Calculated properties

1. Zn2NCl in No. 156: PBE+D3(BJ) lowest optical phonon frequency at Γ (imaginary shown as negative) 69.86 cm^-1
2. Mg2TiSiO6 in No. 146, +1% uniaxial strain parallel to [0001]: MACE-MPA-0 (machine-learned potential) lowest optical phonon frequency at Γ (imaginary shown as negative) 212.8 cm^-1
3. γ-CuBr in F-43m, +1% biaxial strain in the (111) plane: GFN1-xTB (tight binding) lowest optical phonon frequency at Γ (imaginary shown as negative) 164.6 cm^-1
4. matlockite-type SrFCl: MACE-MPA-0 (machine-learned potential) lowest optical phonon frequency at Γ (imaginary shown as negative) 94.28 cm^-1
5. LiPbAs in No. 131: PET-MAD-S 1.6 (machine-learned potential) lowest optical phonon frequency at Γ (imaginary shown as negative) -137.9 cm^-1
6. NbOTe in Cmmm: SevenNet-0 (machine-learned potential) lowest optical phonon frequency at Γ (imaginary shown as negative) -144.3 cm^-1
7. ScCu2InO4 in P-3m1, +2% biaxial strain in the (0001) plane: PBEsol lowest optical phonon frequency at Γ (imaginary shown as negative) 42.41 cm^-1
8. tetragonal Bi2Pd, -3.6% uniaxial strain parallel to [110]: PBE+D3(BJ) lowest optical phonon frequency at Γ (imaginary shown as negative) 33.66 cm^-1